Simulation summary

Crystal, Space group, Case, Theory, Remark, Surface energy per unit area [J/m2]
Ru3Cr (10-10), "P63/mmc, No. 194", 11.5 Å film, r²SCAN+rVV10, "doubtful: the cells may be in different spin or electronic states, so their differences needn't come from the stated change", 3.07
Cu3Au (110), "Pmmm, No. 47", 8.6 Å film, r²SCAN+rVV10+SOC, doubtful: it includes the strain energy of another functional's geometry, 1.62
NaFeF3, Pnma, "(100) surface, 8.5 Å film", DFT-r2SCAN, -, 0.56
Pd2Pt3Fe4 (001), "C2/m, No. 12", 23.0 Å film, vdW-DF-C09, doubtful: it includes the strain energy of another functional's geometry, 2.77
SnGaPt2Ca (101), "P4/nmm, No. 129", 7.9 Å film, DFT-r2SCAN, -, 0.92
Mn2ZrB2 (100), "I4/mmm, No. 139", 8.4 Å film, DFT-PBEsol, -, 3.19
BiSc3Te2 (100), "I4/mmm, No. 139", 8.3 Å film, PET-OMAD-S (machine-learned potential), -, 0.82
CuHfSi2 (100), "P4/nmm, No. 129", 7.3 Å film, DFT-PBEsol, -, 2.20
Cr2ScYO8 (100), "I-4m2, No. 119", 3.5 Å film, PET-OMat-S (machine-learned potential), -, 0.54
half-Heusler RhHfAs (110), -, 8.5 Å film, DFT-r2SCAN, -, 1.84
NiRu3Mo2 (11-20), "P-6m2, No. 187", 8.2 Å film, optPBE-vdW, doubtful: it includes the strain energy of another functional's geometry, 2.59
CuScSrSeTe2 (110), "Cmcm, No. 63", 11.9 Å film, DFT-r2SCAN, -, 0.51
Hg2ZnS3, Cmc21, "(010) surface, 7.0 Å film", rMS-RPBEl, doubtful: it includes the strain energy of another functional's geometry, 0.09
Sn3Pb3S2Se4 (10-10), "P-3m1, No. 164", 3.6 Å film, vdW-DF3-opt1, doubtful: it includes the strain energy of another functional's geometry, 0.57
Zn2AuCa (010), "Cmcm, No. 63", 9.9 Å film, HSEsol, doubtful: it includes the strain energy of another functional's geometry, 0.75
In4IrLa (001), "Pmma, No. 51", 14.9 Å film, r²SCAN+SOC, doubtful: it includes the strain energy of another functional's geometry, 0.91
Ni2CoW (100), "I4/mmm, No. 139", 7.0 Å film, DFT-r2SCAN, "doubtful: the cells may be in different spin or electronic states, so their differences needn't come from the stated change", 3.15
AlRu4Ta2Ti (110), "P4/mmm, No. 123", 6.6 Å film, HSEsol, doubtful: it includes the strain energy of another functional's geometry, 2.89
Hf3NbCN2, Imm2, "(010) surface, 4.5 Å film", GAM, doubtful: it includes the strain energy of another functional's geometry, 1.35
V4SiSe8 (001), "F-43m, No. 216", 10.0 Å film, DFT-r2SCAN, "doubtful: the cells may be in different spin or electronic states, so their differences needn't come from the stated change", 0.09
B19 PtMo (110), -, 4.6 Å film, MEAM (force field), -, 2.69
AuBa2P (11-20), "R-3m, No. 166", 13.9 Å film, DFT-r2SCAN, -, 0.62
Hg2MgTe3 (010), "Imm2, No. 44", 13.8 Å film, MACE-MPA-0 (machine-learned potential), -, 0.09
Sn4CuNiCa2 (110), "Amm2, No. 38", 7.8 Å film, DFT-HSE06, doubtful: it includes the strain energy of another functional's geometry, 0.80
IrTaHf2 (110), "P4/mmm, No. 123", 9.2 Å film, HSEsol, doubtful: it includes the strain energy of another functional's geometry, 2.13
Sc6NiZn5, Cmmm, "(010) surface, 20.8 Å film", DFT-r2SCAN, -, 1.45
magnesium titanate (MgTiO3), "P-1, No. 2", "(100) slab, 20.1 Å film", DFT (LDA), doubtful: it includes the strain energy of another functional's geometry, 0.96
BaSrCdPBi, Cmc21, "(010) surface, 17.0 Å film", HISS, doubtful: it includes the strain energy of another functional's geometry, 0.81
AlPd2Y3 (110), "P4/mmm, No. 123", 7.3 Å film, DFT-r2SCAN, -, 1.15
magnesium acetylide (MgC2), "P42/mnm, No. 136", "(100) slab, 11.8 Å film", PET-OMAD-S (machine-learned potential), -, 1.17
Pt5MoV4 (101), "P4/mmm, No. 123", 10.6 Å film, DFT-r2SCAN, doubtful: the cell isn't fully relaxed, 2.56
wolframite-type MgMoO4, P2/c, "(010) surface, 17.1 Å film", DFT-r2SCAN, -, 0.58